We ran optPBE-vdW on rhombohedral CoAuSn6 intermetallic [R-3] (remark: doubtful: it includes the strain energy of another functional's geometry) and found that its formation energy is 0.03 eV per atom.

We ran DFT (PBEsol) on Cu2Si [P-62m] and found that its formation energy is -0.05 eV per atom.

We ran r2SCAN+SOC on trigonal WCuAl intermetallic [P3112] (remark: doubtful: it includes the strain energy of another functional's geometry) and found that its formation energy is 0.23 eV per atom.

We ran DFT-LDA on LaNi2Pt2Ga6 [Amm2] (remark: doubtful: it includes the strain energy of another functional's geometry) and found that its formation energy is -0.66 eV per atom.

When cubic NbFeIrAl intermetallic [F-43m] is calculated with DFT (PBEsol), the formation energy is -0.51 eV per atom.

When orthorhombic MgHf2O5 (magnesium hafnium oxide) [Cmcm] is calculated with DFT-LDA (remark: doubtful: it includes the strain energy of another functional's geometry), the formation energy is -3.61 eV per atom.

When CsRbVF2Br4 [I-4m2] is calculated with DFT (PBEsol), the formation energy is -1.94 eV per atom.

We ran optPBE-vdW on tetragonal Zr4CoPd intermetallic [P4/mcc] (remark: doubtful: it includes the strain energy of another functional's geometry) and found that its formation energy is -0.39 eV per atom.

We ran r2SCAN meta-GGA on trigonal Sn3Ge4C [P3m1] and found that its formation energy is 0.37 eV per atom.

We ran DFT-LDA on tetragonal Hf5Ru4Co intermetallic [P4/mmm] (remark: doubtful: it includes the strain energy of another functional's geometry) and found that its formation energy is -0.69 eV per atom.

We ran MS1 on monoclinic V2Fe3S4 (vanadium iron sulfide) [Cm] (remark: doubtful: it includes the strain energy of another functional's geometry) and found that its formation energy is -0.49 eV per atom.

When orthorhombic Mg3TaTi2Os6 intermetallic [Cmmm] is calculated with DFT (PBEsol), the formation energy is -0.09 eV per atom.

When SrPdGa4 [Cmcm] is calculated with PET-OMat-S (machine-learned potential), the formation energy is -0.48 eV per atom.

When cubic NbNiSn intermetallic [F-43m] is calculated with optB86b-vdW (remark: doubtful: it includes the strain energy of another functional's geometry), the formation energy is -0.18 eV per atom.

We ran r2SCAN meta-GGA on monoclinic MoPt2Se5Te [Cm] (remark: doubtful: it includes the strain energy of another functional's geometry) and found that its formation energy is -0.36 eV per atom.

When tetragonal HfTiCu3 intermetallic [P4/nmm] is calculated with r2SCAN+SOC (remark: doubtful: it includes the strain energy of another functional's geometry), the formation energy is -0.13 eV per atom.